Calculated properties

With GGA-PBE, we obtain for NaVWO6 (space group R3) a total magnetic moment per atom of 0.00 μ_B/atom. Calculations on rhombohedral cesium yttrium zinc telluride CsY$_{3}$Zn$_{4}$Te$_{2}$ (space group R3m) with r²SCAN yield a total magnetic moment per atom of 0.00 μ_B/atom.